Calculated properties

formula  space group  system  theory  remark  result
silicon-rich hydrogenated amorphous silicon nitride (SiN:H) with 13% H (modelled as Si52N56H16)  -  reaction Si-N + H2O → Si-OH + H-N of one molecule with one Si-N bond, at one 1.73 Å bond picked as typical, with the attacked Si bonded to 1 H, 2 N and 1 Si, and the leaving N to 3 Si at angles of 108° and 127° to the bond, in the product  r²SCAN+rVV10  the glass is a bond-switching model; the attacked bond doesn't fully break  Bader charge of the attacked Si 2.64 e; Bader charge of the leaving N -1.95 e; Bader charge of the molecule's O -1.43 e; Bader charge of the transferred H 0.40 e
nitrided SiO2/Si(001)  -  N atom (bonded to 3 Si at 1.74 to 1.79 Å; 3.2 Å from the defect's centre; 2.1 Å into the amorphous SiO2 from the interface) at a Si dangling bond (backed by three Si, a centre of the Pb family) (charge -1; 1.0 Å into the Si from the interface) in a stack  r²SCAN ΔSCF on HSE06 geometries  atoms' shifts narrowly missed their lab check; one small model of the interface  core-level N 1s binding energy (from the valence band maximum of Si, calibrated to one measured line) 397.25 eV
amorphous In-Ga-Zn oxide (In:Ga:Zn = 1:3:6)  -  In atom (bonded to 4 O and 1 H; to 5 O without the defect; 1.83 Å from the defect) at an O vacancy holding two H (charge 0; as two H on metals; the missing O was bonded to 1 In, 1 Ga and 1 Zn; nearest metals Ga at 2.2 Å, Zn at 2.2 Å, In at 2.3 Å, Zn at 3.3 Å and Zn at 3.5 Å)  r2SCAN  such values missed their lab check, which had only other elements; a learned potential made the glass  quadrupole coupling C_Q of ¹¹⁵In 222 MHz; field-gradient asymmetry η 0.78
layered hexagonal (held flat) AlN with In on 25% of the cation sites, with the dopants confined to every second basal plane  -  stress-free, Al36In12N48 cell  LDA  not checked against measurements  lattice constant a 3.387 Å; lattice constant c 4.377 Å
S substituting for Co at the Σ9 (221)[1-10] symmetric tilt grain boundary in fluorite CoSi2  -  0.79 solute atoms per nm²  r2SCAN  the solute's site lies off the boundary plane  shortest S-Si distance 2.19 Å; shortest S-Co distance 2.35 Å; Bader charge of the S solute -1.39 e; expansion normal to the boundary, relative to the clean one 0.04 Å
isolated slab with 6 metal-atom layers built from bulk ferroelectric Pca21 HfO2 in the (011) orientation  -  polar axis c, bare  r²SCAN on r²SCAN+rVV10 geometries  not checked against measurements; includes the effect of the field from its faces' net charge; it may have no barrier to the lower form; only metastable  excess energy per surface area (mean of both faces, relative to the crystal) 1.962 J/m²; energy relative to the bulk monoclinic (P21/c) phase 819.5 meV per cation
NH(a) → H(a) + N(a) dissociation step on the Cu(111) facet  -  -  r²SCAN+rVV10//rev-vdW-DF2  not checked against measurements  reaction energy (each species adsorbed separately) 1.18 eV
MeOH adsorbed on bare Pt(111)  -  coverage 0.94 per nm², intact  r²SCAN+rVV10  -  shortest bond from adsorbate O to surface Pt 2.27 Å; largest change in C-O bond length on adsorption 0.023 Å; largest change in O-H bond length on adsorption 0.008 Å; largest change in C-H bond length on adsorption -0.004 Å
the reaction Mo((CH3)3CN)2(HN(CH3)2)(N(CH3)2)N* → Mo((CH3)3CN)2(N(CH3)2)N* + HN(CH3)2* on Mo/N-terminated β-Mo2N(001)  -  -  harmonic transition-state theory on rev-vdW-DF2  this method missed its lab check on barriers; the program warned about an electronic state; only an estimate, as no saddle converged  log10 of the backward rate constant in s⁻¹ (300 °C, per site at unit coverages) -1.4
the aqueous cleavage of the Si-N bond of SiCl(OH)2-NHSiH3 (a cluster model of nitride with leftover Cl) by H3PO4  -  3 further explicit waters, etchant at 1 mol/L, associative path  PBE0-D3(BJ)/SMD//B3LYP-D4  this method missed its lab check; ωB97M-V's Si-N barriers are far below those from measured etch rates  Gibbs energy barrier at 25 °C (largest rise from the reactants or any minimum reached first) 40.8 kJ/mol; log10 of the Eyring rate per bond in s⁻¹ (25 °C, 1 mol/L of etchant) 5.6
Al atom at the Cu/Ta2N coincidence interface with Cu(111) parallel to Ta-terminated trigonal Ta2N(0001)  -  one solute atom per 0.72 nm², matched at 13:9 surface cells, rotated by 13.9°, Ta2N strained by -1.2% and -1.2%  r2SCAN  not checked against measurements; an idealized interface, with no sites tried inside the Ta2N; the conductor would break within itself first  free-surface segregation energy from a substitutional site in bulk Cu (negative if bound) (solute on the Ta2N fracture surface) 0.56 eV
oxygen-deficient Al-doped rutile TiO2 (2 Ti-site Al and 1 O vacancy in 16 f.u.)  -  lowest arrangement found, (001) film clamped to the lattice of RuO2, space group Fmm2  r²SCAN+rVV10  not checked against measurements; the rutile cell can't hold a distortion that may lower it  share of O in the valence band edge 0.99; share of Ti in the conduction band edge 0.95
Ta/N co-substituted polar orthorhombic Hf0.5Zr0.5O2, Ta at 6.25% of the cation sublattice and N at 3.12% of the anion sublattice  -  stress-free, one quasi-random Hf15Zr15Ta2O62N2 cell  LDA  -  mean static permittivity (at fixed strain) 23.4; static permittivity along the long axis a (at fixed strain) 20.7; static permittivity along b (at fixed strain) 25.7; static permittivity along the polar axis c (at fixed strain) 23.7
gas-phase reaction Zn(C2H5)(dmap) → Zn(C2H5) + dmap  -  dmap: 1-dimethylamino-2-propoxide  RPBE//PBE0-D3(BJ)  not checked against measurements  reaction enthalpy at 298 K 292.7 kJ/mol
Ti  P63/mmc  cubic stacking inclusion, four layers thick, on (0001), both faces together  r2SCAN  rough  expansion normal to the fault 0.16 Å
initially bare Ir(111), after adsorbing 11.8 Cl per nm²  -  reaction Cl(g) → Cl(surface), 0.76 nm² cell  RPBE//r²SCAN+rVV10  r2SCAN+rVV10 missed its lab check; a rebuilt layer, which a real surface needn't reach  mean reaction energy (from zero up to this coverage) -2.09 eV
gas-phase dissociative electron attachment e⁻ + IrCp(CO)(NCMe) → Ir(CO)(NCMe) + Cp⁻  -  NCMe: acetonitrile  PBE0-D3(BJ)//ωB97X-D3(BJ)  not checked against measurements  thermochemical threshold energy at 0 K 1.40 eV
(001)-oriented SrNbO3/P4mm-PbZr0.5Ti0.5O3/SrNbO3 heterostructure with NbO2-terminated electrodes under short-circuit boundary conditions  -  17 cation planes thick, ending in PbO, ordered alloy, cubic perovskite SrNbO3 strained to fit the film, abrupt single-domain model  spin-polarized r²SCAN+rVV10 on geometries relaxed without spin  the same calculation in r2SCAN+rVV10 missed its lab check; sensitive to spin; carriers spilled into the film in r2SCAN+rVV10, so barriers and fields reflect a pinned band edge, not the interface; includes any change in the interface's bonding  change in the electron barrier on polarization switching (pointing away from the electrode minus toward it) 0.35 eV
gaseous Zr(NEt2)⁺  -  rearranged, cation of: (diethylamido)zirconium  ωB97M-V//ωB97X-D3(BJ)  -  ground-state spin multiplicity 3
the gas-phase dissociation ReO2H → Re(O)H + O  -  -  ωB97M-V//ωB97X-D3(BJ)  not checked against measurements; a ground state's spin is unsure  bond dissociation energy at 0 K 6.61 eV
the gas-phase addition WO2Cl2 + HCHO → W(HCOO)(OH)Cl2  -  -  ωB97M-V//ωB97X-D3(BJ)  not checked against measurements; strong spin-orbit coupling is left out  transition-state enthalpy at 298 K (relative to the separated reactants, singlet path, step 1 of 2) 39.2 kJ/mol
gaseous ZrCl3(OAc)⁺  -  doublet, cation of: (acetato)trichlorozirconium  ωB97X-D3(BJ)  -  shortest Zr-Cl distance (center to ligand) 2.268 Å; longest Zr-Cl distance (center to ligand) 2.435 Å; Zr-O distance (center to ligand) 2.090 Å; smallest Cl-Zr-Cl angle 65 degrees; largest Cl-Zr-Cl angle 115 degrees; smallest Cl-Zr-O angle 97 degrees
gaseous Zn(vinyl)Cl  -  -  PBE0-D3(BJ)  -  dipole moment 2.46 D; HOMO energy -8.18 eV; theoretical HOMO-LUMO gap 7.16 eV; zero-point energy 112.7 kJ/mol; standard entropy at 298 K 320 J/(mol K); harmonic wavenumber of the strongest infrared band 595 cm-1
pristine Mo(110)  -  MoO2Br2 adsorbed on a full inhibitor layer of acetic acid (bound by AcOH → C2H3O* + O* + ½ H2; 3.9 per nm²), 1.54 nm² cell  r²SCAN+rVV10  not checked against measurements  molecular adsorption energy (negative if bound) -2.16 eV